With r2SCAN, we obtain for Fe₃Pt₄Ga (Pmmm) a mean Bader charge on iron atoms of 0.79 e, a mean Bader charge on platinum atoms of -0.79 e and a mean Bader charge on gallium atoms of 0.77 e. Calculations on CdPdBr₅ (C2/c) with r²SCAN+rVV10 yield a mean Bader charge on cadmium atoms of 1.07 e, a mean Bader charge on palladium atoms of 0.63 e and a mean Bader charge on bromine atoms of -0.34 e. With r2SCAN, we obtain for Mg₃RhPt₂ (P4/mmm) a mean Bader charge on magnesium atoms of 1.61 e, a mean Bader charge on rhodium atoms of -1.58 e and a mean Bader charge on platinum atoms of -1.63 e. With r2SCAN, we obtain for V₆Fe₇ (R3̄m) a mean Bader charge on vanadium atoms of 0.71 e and a mean Bader charge on iron atoms of -0.61 e. Calculations on HfTi₂Ni₂Pd₂As₄ (Pm) with r2SCAN yield a mean Bader charge on hafnium atoms of 1.71 e, a mean Bader charge on titanium atoms of 1.47 e, a mean Bader charge on nickel atoms of -0.18 e, a mean Bader charge on palladium atoms of -0.45 e and a mean Bader charge on arsenic atoms of -0.85 e. With r²SCAN+U, we obtain for AgCo(SeO₃)₂ (Pna2₁) a mean Bader charge on silver atoms of 0.73 e, a mean Bader charge on cobalt atoms of 1.58 e, a mean Bader charge on selenium atoms of 2.05 e and a mean Bader charge on oxygen atoms of -1.07 e. Calculations on Ca₂TiReO₆ (P2₁/m) with r²SCAN+U yield a mean Bader charge on calcium atoms of 1.60 e, a mean Bader charge on titanium atoms of 2.34 e, a mean Bader charge on rhenium atoms of 2.27 e and a mean Bader charge on oxygen atoms of -1.30 e. With r²SCAN+rVV10, we obtain for K2Li2PaSe4 (C2/m) a mean Bader charge on potassium atoms of 0.81 e, a mean Bader charge on lithium atoms of 0.87 e, a mean Bader charge on protactinium atoms of 2.09 e and a mean Bader charge on selenium atoms of -1.36 e. Calculations on Sr2Mn(CO3)F5 (P21/c) with r²SCAN+U yield a mean Bader charge on strontium atoms of 1.74 e, a mean Bader charge on manganese atoms of 2.00 e, a mean Bader charge on carbon atoms of 2.37 e, a mean Bader charge on oxygen atoms of -1.29 e and a mean Bader charge on fluorine atoms of -0.79 e. With r²SCAN+rVV10, we obtain for C₉H₁₃N₃O₄ (P1̄) a mean Bader charge on carbon atoms of 0.68 e, a mean Bader charge on hydrogen atoms of 0.23 e, a mean Bader charge on oxygen atoms of -1.26 e and a mean Bader charge on nitrogen atoms of -1.35 e. Calculations on VCuGa (I4mm) with r2SCAN yield a mean Bader charge on vanadium atoms of 0.72 e, a mean Bader charge on copper atoms of -0.43 e and a mean Bader charge on gallium atoms of -0.28 e. With r2SCAN, we obtain for HfPdAu4 (C2/m) a mean Bader charge on hafnium atoms of 1.91 e, a mean Bader charge on palladium atoms of -0.19 e and a mean Bader charge on gold atoms of -0.43 e. With r²SCAN+rVV10, we obtain for C₁₈H₁₅N₃O₄ (P1̄) a mean Bader charge on carbon atoms of 0.29 e, a mean Bader charge on hydrogen atoms of 0.08 e, a mean Bader charge on oxygen atoms of -1.20 e and a mean Bader charge on nitrogen atoms of -0.54 e. With r2SCAN, we obtain for Fe₄Zn₅ (I4/mmm) a mean Bader charge on iron atoms of 0.09 e and a mean Bader charge on zinc atoms of -0.07 e. With r2SCAN, we obtain for Ba₂Pd₄In₃Sb (P4̄m2) a mean Bader charge on barium atoms of 1.29 e, a mean Bader charge on palladium atoms of -0.82 e, a mean Bader charge on indium atoms of 0.29 e and a mean Bader charge on antimony atoms of -0.18 e. Calculations on La₂AuGa₇ (P4mm) with r2SCAN yield a mean Bader charge on lanthanum atoms of 1.52 e, a mean Bader charge on gold atoms of -1.33 e and a mean Bader charge on gallium atoms of -0.25 e.